Formula	Symmetry	Method	Remark	Energy of formation [eV per atom]	experimental value
Tl₂PdClBr₃	Amm2	DFT (PBEsol)	-	-0.76	-
Pd₆Au₅In	Immm	DFT (PBEsol)	-	-0.22	-
Rb₆Tl₃AsP₂	C2	PBEsol+D3	doubtful: it includes the strain energy of another functional's geometry	-0.25	-
Sc₃Cu₃SiGe₂	P6̄2m	DFT-LDA	doubtful: it includes the strain energy of another functional's geometry	-0.72	-
Ba2AuN	R3m	BEEF-vdW	doubtful: it includes the strain energy of another functional's geometry	-0.65	-
TiCoSi	Pnma	DFT (r2SCAN)	-	-0.78	-
Mo5WIr4Ni2	Cm	DFT (PBEsol)	-	-0.07	-
CdS	P42/mnm	BEEF-vdW	doubtful: it includes the strain energy of another functional's geometry	-0.65	CdS (hexagonal, P63mc): formation enthalpy = -161.9 kJ/mol, or -0.839 eV/atom
MgCd3Cu6Si2	P3m1	MACE-MPA-0 (machine-learned potential)	-	-0.07	-
KZrTe2	R3m	MS0	doubtful: it includes the strain energy of another functional's geometry	-1.03	-
LiBS2	I-42d	RPA@r²SCAN	-	-1.04	-
BaInAlTe₄	P4/nbm	PET-MAD-S 1.6+D3(BJ) (machine-learned potential)	-	-1.04	-